{"formula": "a-SiO2 (4.1 OH/nm²)", "case": "reaction [C5H9O2]* + Mo(CO)6 → [C5H9O2]Mo(CO)5* + CO at a full inhibitor layer of pivalic acid (bound by tBuCOOH + OH* → C5H9O2* + H2O; 2.8 per nm²), less one molecule per cell,, 1.45 nm² periodic slab, gas held at 10 Pa", "xc": "transition-state theory on rev-vdW-DF2//r²SCAN+rVV10", "remark": "not checked against measurements; an unconfirmed saddle; one patch of a glass that a learned potential made; the slab has a lower form; with estimated vibrations", "Arrhenius activation energy Ea with the adsorbed state as initial state, T = 250 °C [eV]": 1.33, "log10(k/s⁻¹) from the adsorbed state at 250 °C": -0.1, "decadic logarithm of the reverse reaction rate constant, k in s⁻¹, at 250 °C": 9.2, "log10 of the reactive sticking coefficient at 250 °C": -12.1}